DFT results

- tetragonal CuCo (P4/nmm, tetragonal), 10 GPa: MEAM (force field) enthalpy relative to the P-3m1 structure 43.03 meV/atom